DFT results

According to r²SCAN, a dilute Mo dopant in orthorhombic Ti₅Si₄ (Pnma, orthorhombic) has a heat of solution of Mo of -0.82 eV, a heat of solution of Mo at saturation of -0.24 eV and a change of volume by one atom of Mo of -2.3 Å³.

At the r²SCAN level, a dilute Mo dopant in rock salt ZrN shows a heat of solution of Mo of 0.48 eV, a heat of solution of Mo at saturation of 0.58 eV and a change of volume by one atom of Mo of -3.6 Å³.

At the r²SCAN level, a dilute Mo dopant in rhombohedral Hf₄C₃N (R3̄m, rhombohedral) shows a heat of solution of Mo of 0.26 eV, a heat of solution of Mo at saturation of 0.58 eV and a change of volume by one atom of Mo of -4.7 Å³.

At the r²SCAN level, a dilute Mo dopant in monoclinic ordered Hf₁.₅Zr₀.₅N (C2/m, monoclinic) shows a heat of solution of Mo of 1.27 eV, a heat of solution of Mo at saturation of 1.45 eV and a change of volume by one atom of Mo of -7.5 Å³.

At the r²SCAN level, a dilute Mo dopant in hexagonal W₂N (P6₃/mmc, hexagonal) shows a heat of solution of Mo of -0.18 eV, a heat of solution of Mo at saturation of -0.03 eV and a change of volume by one atom of Mo of -0.2 Å³.

According to r²SCAN, a dilute Mo dopant in monoclinic HfTa₅C₆ (C2/m, monoclinic) has a heat of solution of Mo of 0.19 eV, a heat of solution of Mo at saturation of 0.51 eV and a change of volume by one atom of Mo of -1.1 Å³.

According to r²SCAN, a dilute Mo solute in Ta5Ru6Rh (Immm) has a heat of solution of Mo of -0.31 eV, a heat of solution of Mo at saturation of -0.03 eV and a change of volume by one atom of Mo of 1.6 Å³.

At the r²SCAN level, a dilute Mo dopant in monoclinic Zr₂TaC₂ (C2/c, monoclinic) shows a heat of solution of Mo of 0.74 eV, a heat of solution of Mo at saturation of 1.03 eV and a change of volume by one atom of Mo of -1.9 Å³.

According to r²SCAN, a dilute Mo dopant in rhombohedral HfTaC₂ (R3̄m, rhombohedral) has a heat of solution of Mo of 0.13 eV, a heat of solution of Mo at saturation of 0.45 eV and a change of volume by one atom of Mo of -1.4 Å³.

According to r²SCAN, a dilute Mo dopant in tetragonal Hf₅BN₄ (I4/m, tetragonal) has a heat of solution of Mo of 2.15 eV, a heat of solution of Mo at saturation of 2.30 eV and a change of volume by one atom of Mo of -3.7 Å³.

At the r²SCAN level, a dilute Mo dopant in hexagonal Co₆Si₂B (P6̄2m, hexagonal) shows a heat of solution of Mo of 0.47 eV, a heat of solution of Mo at saturation of 1.00 eV and a change of volume by one atom of Mo of 5.9 Å³.

According to r²SCAN, a dilute Mo dopant in orthorhombic Ta₃W (Immm, orthorhombic) has a heat of solution of Mo of -0.45 eV, a heat of solution of Mo at saturation of 0.03 eV, a change of volume by one atom of Mo of -0.4 Å³ and a binding energy of Mo with a vacancy of 0.01 eV.

At the r²SCAN level, a dilute Mo dopant in orthorhombic FeCo₂B (Pnma, orthorhombic) shows a heat of solution of Mo of 0.08 eV, a heat of solution of Mo at saturation of 0.66 eV and a change of volume by one atom of Mo of 4.7 Å³.

According to r²SCAN, a dilute Mo dopant in orthorhombic CoRu (Pmma, orthorhombic) has a heat of solution of Mo of -0.31 eV, a heat of solution of Mo at saturation of -0.03 eV and a change of volume by one atom of Mo of 1.5 Å³.